Calculated properties

optB88-vdW//rev-vdW-DF2 gives Al(CH3CH(CH2)CH3)2F(ad) → Al(CH3CH(CH2)CH3)2(ad) + F(ad) on NiAl(100) (Al-terminated) (remark: this method puts whole depositions too far uphill) a ΔE_rxn (species adsorbed separately) of 0.10 eV.

optB88-vdW//rev-vdW-DF2 predicts that the reaction Al(iPr-amd)(CH3)* → Al(CH3)* + iPr-amd* on Al/Cu-terminated η2-CuAl(001) (axes b < c < a) (iPr-amd: N,N'-diisopropylacetamidinate) (remark: this method puts whole depositions too far uphill) has a ΔE_rxn (species adsorbed separately) of 0.36 eV.

rev-vdW-DF2//r2SCAN+rVV10 gives the reaction As (adatom) + P (top layer) → As (top layer) + P (adatom) (an adatom's exchange into the top layer) on clean (110)-oriented GaP surface (1.25 nm² cell) (remark: not checked against measurements) a reaction energy ΔE of 0.30 eV.

r2SCAN+rVV10//rev-vdW-DF2 gives Ir(CH2CH)(C2H4)–acac bond cleavage in Ir(CH2CH)(C2H4)(acac)*, leaving Ir(CH2CH)(C2H4)* and acac*, on Ir(100) (acac: acetylacetonate) (remark: this method puts whole depositions too far uphill) a ΔE_rxn (species adsorbed separately) of -0.35 eV.

RPBE//rev-vdW-DF2 predicts that breakdown of Al(CH3)Cl2 already adsorbed on rhodium (100) into AlCl2* and CH3* (remark: this method puts whole depositions too far uphill) has a ΔE_rxn (species adsorbed separately) of -0.19 eV.

rev-vdW-DF2 on r2SCAN+rVV10 geometries predicts that the reaction Nb-O + HCl → Nb-Cl + H-O of one molecule with one Nb-O bond in Nb2O5 in the amorphous state (at one 1.94 Å bond picked as typical, with the attacked Nb bonded to 7 O, and the leaving O to 2 Nb at an angle of 166° to the bond) (remark: the same calculation in r2SCAN+rVV10 missed its lab check on reaction energies; a learned potential made the glass; other bonds change too; the search is unsure in glasses with a metal; the molecule falls apart with no barrier; the attacked bond doesn't fully break) has a net reaction energy E_rxn (reference: molecule in vacuum and empty glass matrix, negative values favorable) of 0.08 eV.

RPBE//rev-vdW-DF2 predicts that the Al–O bond cleavage AlO* → Al* + O* on the Al/Ru-terminated (110) face of RuAl (remark: this method puts whole depositions too far uphill) has a ΔE_rxn (species adsorbed separately) of -0.06 eV.

rev-vdW-DF2 gives the reaction Hf(NH2)Cp2* → HfCp2(NH)* + H* on Hf/N-terminated HfN(100) (remark: this method puts whole depositions too far uphill; an adsorbate's ring lies on the surface, and has nearly left its metal) a ΔE_rxn (species adsorbed separately) of -0.44 eV.

r2SCAN+rVV10 predicts that the etch step (*Si)2(*SiH)Si(OH) + HBr(g) → (*Si)2(*SiH)SiBr + H2O(g) (HBr replacing OH) on Si(100)-(2×1), with one OH and one H on each dimer, and every OH on the same side of the row (1.18 nm² cell) (remark: not checked against measurements; the surface is metastable, as it has a lower form) has an energy of the separated products relative to the separated reactants of -0.28 eV, an E(adsorbed products) − E(separated reactants) of -0.67 eV and an energy of the desorbed gaseous product relative to its adsorbed state of 0.39 eV.

RPBE//r2SCAN+rVV10 predicts that the etch step *AsH2 + *AsH → *As + AsH3(g) (AsH3 forming from AsH2 and a neighbouring AsH; once the site has reacted with 3 HCl) on adsorbate-free In0.5Ga0.5As(110) (1.46 nm² cell) (remark: not checked against measurements; the alloy is an ordered stand-in; the initial surface may have a lower form; the product's form varies between like surfaces) has an energy change to the adsorbed products prior to desorption of 0.52 eV.

PBE0-D3(BJ) on r2SCAN+rVV10 geometries gives the reaction Se-Se + HCl → Se-Cl + H-Se of one molecule with one Se-Se bond in GeSe2 in the amorphous state (at one 2.4 Å bond picked for a low transition state, with the attacked Se bonded to 1 Ge and 1 Se, and the leaving Se to 1 Ge and 1 Se at an angle of 94° to the bond) (remark: the same calculation in r2SCAN+rVV10 missed its lab check on reaction energies; a learned potential made the glass) a net reaction energy E_rxn (reference: molecule in vacuum and empty glass matrix, negative values favorable) of 0.71 eV.

RPBE//r2SCAN+rVV10 predicts that the etch step *AlF + HF(g) → *AlF-F + H (on 1 O), where F is shared with Al (HF splitting its H-F bond; once the site has reacted with 1 HF) on pristine α-Al2O3(1-102) (1.22 nm² cell) (remark: not checked against measurements) has a reaction energy from separated reactants to product of -1.18 eV.

rev-vdW-DF2//r2SCAN+rVV10 gives the etch step (*N)(*O)2Si(NH2) + HF(g) → (*N)(*O)SiF(NH2) + *OH (HF breaking the Si-O back bond) on non-crystalline Si2N2O with functional groups at areal densities of 1.7 nm⁻² (NH2), 3.4 nm⁻² (OH) and 3.4 nm⁻² (NH) (at the Si that starts bonded to O at 1.63, O at 1.64, N at 1.71 and N at 1.72 Å, whose 1.63 Å bond breaks, 1.18 nm² cell) (remark: not checked against measurements; its edge-sharing tetrahedra may be unusually reactive; one patch of a glass that a learned potential made; one site of one small amorphous model; the surface is metastable, as it has a lower form) a reaction energy from separated reactants to product of -0.27 eV.

r2SCAN+rVV10 predicts that the reaction ZnEt2 → ZnEt* + Et* (dissociative adsorption) on clean Re(0001) (1.05 nm² cell) (remark: not checked against measurements) has a reaction energy relative to the separated reactants of -2.48 eV and a product energy referenced to the separated reactants, at the energetically preferred site found of -2.94 eV.

optB88-vdW//rev-vdW-DF2 gives detachment of the CCHCHCHCH ring from Pt(cyclo[CCHCHCHCH])(CH3)3* on Pt(111), with the ring and Pt(CH3)3 both remaining adsorbed (remark: this method puts whole depositions too far uphill; an adsorbate's ring lies on the surface, and has nearly left its metal; a pose with a barely broken bond is lower) a ΔE_rxn (species adsorbed separately) of -0.04 eV.

RPBE//rev-vdW-DF2 gives the dissociation of adsorbed SiBrI into adsorbed SiBr and I on Mo/Si-terminated tetragonal MoSi2(110) (remark: not checked against measurements) a ΔE_rxn (species adsorbed separately) of -0.15 eV.

optB88-vdW//rev-vdW-DF2 gives the reaction Co(CH2CHCH)(CO)3* → Co(CO)3* + CH2CHCH* on Co/Si-terminated CoSi2(110) (remark: this method puts whole depositions too far uphill) a ΔE_rxn (species adsorbed separately) of -1.29 eV.

RPBE//r2SCAN+rVV10 predicts that the etch step (*Ge)(*GeF)2GeF + H(g) → (*GeF)2GeHF + *Ge• (H• breaking the Ge-Ge back bond) on mono-F-terminated Ge(110), one F per top-layer Ge (1.36 nm² cell) (remark: not checked against measurements) has a reaction energy from the separated reactants to the product of -1.29 eV.

RPBE//rev-vdW-DF2 predicts that CH3CH2OH* dissociation into CH2CH2OH* + H* on the Ru(0001) surface at an acac coverage of 2.5 nm⁻² (1.59 nm² cell, acac: acetylacetonate) (remark: not checked against measurements) has a ΔE_rxn (species adsorbed separately) of -0.01 eV.

r2SCAN+rVV10//rev-vdW-DF2 predicts that the reaction AlH(CH3)2* → AlH(CH3)* + CH3* on Al-terminated Al3Ta(110) whose surface already holds 8.6 CH3O per nm² (1.4 nm² cell) (remark: this method puts whole depositions too far uphill; the surface itself rearranges; the layer rearranges into a higher form than its reference, and a lower one may exist; an adsorbed state may be short-lived; the layer rearranges into a lower form than its reference; the layer has a lower arrangement that the search missed) has a ΔE_rxn (species adsorbed separately) of -0.10 eV.

r2SCAN+rVV10//rev-vdW-DF2 predicts that the reaction Al(dmap)(CH3)2* → Al(dmap)(CH3)* + CH3* on Al/Cu-terminated θ-CuAl2(101) (dmap: 1-dimethylamino-2-propoxide) (remark: this method puts whole depositions too far uphill) has a ΔE_rxn (species adsorbed separately) of -0.61 eV.

optB88-vdW//rev-vdW-DF2 predicts that the reaction AlCpCl* → Al(Cp)* + Cl* on Al-terminated D023-ZrAl3(110) (remark: this method puts whole depositions too far uphill) has a ΔE_rxn (species adsorbed separately) of 0.01 eV.

r2SCAN+rVV10 gives the reaction Hf-O + NH3 → Hf-NH2 + H-O of one molecule with one Hf-O bond in amorphous Hf2Si2O5N2 (at one 2.24 Å bond picked for a low transition state, with the attacked Hf bonded to 6 O, and the leaving O to 1 Si and 2 Hf at angles of 98° and 142° to the bond) (remark: this method missed its lab check on reaction energies; a learned potential made the glass; other bonds change too; the search is unsure in glasses with a metal; includes a lasting rearrangement of the glass) a net reaction energy E_rxn (reference: molecule in vacuum and empty glass matrix, negative values favorable) of -0.52 eV.

PBE0-D3(BJ) on r2SCAN+rVV10 geometries predicts that the reaction Si-O + HCl → Si-Cl + H-O of one molecule with one Si-O bond in amorphous Zn2SiO4 (at one 1.61 Å bond picked as typical, with the attacked Si bonded to 4 O, and the leaving O to 1 Si and 2 Zn at angles of 108° and 143° to the bond) (remark: the same calculation in r2SCAN+rVV10 missed its lab check on reaction energies; a learned potential made the glass; other bonds change too; the search is unsure in glasses with a metal; the molecule falls apart with no barrier; the attacked bond doesn't fully break; includes a lasting rearrangement of the glass) has a net reaction energy E_rxn (reference: molecule in vacuum and empty glass matrix, negative values favorable) of 0.88 eV.

r2SCAN+rVV10 gives the reaction Hf-O + HBr → Hf-Br + H-O of one molecule with one Hf-O bond in HfSiO4 in the amorphous state (at one 2.01 Å bond picked for a low transition state, with the attacked Hf bonded to 6 O, and the leaving O to 1 Si and 1 Hf at an angle of 103° to the bond) (remark: this method missed its lab check on reaction energies; a learned potential made the glass; other bonds change too; the search is unsure in glasses with a metal; the molecule falls apart with no barrier; the attacked bond doesn't fully break) a net reaction energy E_rxn (reference: molecule in vacuum and empty glass matrix, negative values favorable) of -0.81 eV.

RPBE//r2SCAN+rVV10 predicts that the reaction MoO2Cl2 → MoO2Cl* + Cl* (dissociative adsorption) on bare bixbyite In2O3(111) (1.78 nm² cell) (remark: not checked against measurements; the product has a lower form) has a reaction energy relative to the separated reactants of -1.29 eV and a product energy referenced to the separated reactants, at the energetically preferred site found of -1.38 eV.

r2SCAN+rVV10//rev-vdW-DF2 predicts that the reaction Ti(N(CH3)2)3(Cp)* → Ti(N(CH3)2)3* + (Cp)* on Si/Ti-terminated C54-TiSi2(131) (axes a < b < c) (remark: this method puts whole depositions too far uphill; an adsorbate's ring lies on the surface, and has nearly left its metal) has a ΔE_rxn (species adsorbed separately) of -2.89 eV.

rev-vdW-DF2 predicts that Al(CH3)3* → Al(CH3)2* + CH3* on CH3-precovered (7.9 nm⁻²) Al/Rh-terminated RhAl(110) (1.01 nm² cell) (remark: this method puts whole depositions too far uphill; an adsorbed state may be short-lived) has a ΔE_rxn (species adsorbed separately) of 1.19 eV.

rev-vdW-DF2 on r2SCAN+rVV10 geometries gives the reaction Si-CH3 + H2S → Si-SH + CH4 of one molecule with one Si-CH3 bond in organosilicate glass (SiCOH) with one methyl group to each Si (modelled as Si22C22O33H66) (mean over 3 typical bonds) (remark: the same calculation in r2SCAN+rVV10 missed its lab check on reaction energies; the glass is a bond-switching model) a reaction energy (relative to the gas-phase molecule and pristine glass, by-product in the gas phase, negative if exothermic) of -0.65 eV.

HSE06-D3(BJ)//r2SCAN+rVV10 predicts that the reaction O-AlEt2* + OH → O-AlEt(OH)* + Et (ligand's substitution by a radical; following O-H* + AlEt3 → O-AlEt2* + C2H6; the grafted Al is bonded to one O and one OH of the surface) on α-cristobalite SiO2(101) with 4.9 single silanols per nm² (1.63 nm² cell) (remark: not checked against measurements) has a reaction energy with both reactants and products at infinite separation of -2.38 eV, an energy of the separated products relative to the separated reactants, at the best site found of -2.58 eV, a reaction energy excluding product desorption (separated reactants to adsorbed products) of -2.71 eV and an energy needed to release the adsorbed product into the gas phase of 0.33 eV.

PBE0-D3(BJ) on r2SCAN+rVV10 geometries predicts that the reaction Mg-O + NH3 → Mg-NH2 + H-O of one molecule with one Mg-O bond in CaMgSi2O6 in the amorphous state (at one 1.99 Å bond picked as typical, with the attacked Mg bonded to 5 O, and the leaving O to 1 Si, 1 Mg and 1 Ca at angles of 101° and 114° to the bond) (remark: the same calculation in r2SCAN+rVV10 missed its lab check on reaction energies; a learned potential made the glass; other bonds change too; the search is unsure in glasses with a metal; the product is barely a minimum) has a net reaction energy E_rxn (reference: molecule in vacuum and empty glass matrix, negative values favorable) of 1.75 eV.

r2SCAN+rVV10 predicts that the reaction C2H5* + H* → C2H6(g) (recombinative desorption) at two bonded surface atoms (Ga-C2H5 and Sb-H) on otherwise clean GaSb(110) (1.58 nm² cell) (remark: not checked against measurements) has a ΔE_rxn (separated products) of -0.32 eV, a ΔEr to the adsorbed product state, prior to desorption of -0.57 eV and an energy needed to release the adsorbed product into the gas phase of 0.25 eV.